DFT results

[optB88-vdW] Ir-Pd-Ga compound Ir2PdGa3 [#123], strained +1.5% in shear between [100] and [001]: DOS within ~0.2 eV of E_F = 0.273 states/eV per atom, ΔE vs. the undeformed cell = 0.273 meV atom⁻¹, τ = 0.439 GPa
[LDA] SrCaAg2Ga2 [P-3m1]: DOS within ~0.2 eV of E_F = 0.675 states/eV per atom
[HSEsol] Ti-V-W compound TiV4W [#216], -1% (001) biaxial strain: DOS within ~0.2 eV of E_F = 1.130 states/eV per atom, ΔE vs. the undeformed cell = 1.293 meV atom⁻¹, ⟨σ_∥⟩ (tension positive) = -2.426 GPa
[LDA] Zr2Zn2GaGe (zirconium zinc gallium germanide) [#187]: DOS within ~0.2 eV of E_F = 0.301 states/eV per atom
[HSE06] La3 Sb1 Te2 [#71]: DOS within ~0.2 eV of E_F = 0.431 states/eV per atom
[BEEF-vdW] SrYRu2Si2 (strontium yttrium ruthenium silicide) [#99], with the lattice vectors of LaYRu2Si2: DOS within ~0.2 eV of E_F = 0.737 states/eV per atom
[TPSS] K2ZrRuO6 (potassium zirconium ruthenium oxide) [#225] (remark: doubtful: a missing or small moment may come from starting with too little spin, or none): DOS within ~0.2 eV of E_F = 0.518 states/eV per atom
[MS-PBEl] Mn-Co-Sn compound Mn2CoSn [#216], +1% (111) biaxial strain: DOS within ~0.2 eV of E_F = 0.582 states/eV per atom, Fermi-surface average of v_F = 3.598 10⁵ m/s, ΔE vs. the undeformed cell = 1.377 meV atom⁻¹, ⟨σ_∥⟩ (tension positive) = 2.256 GPa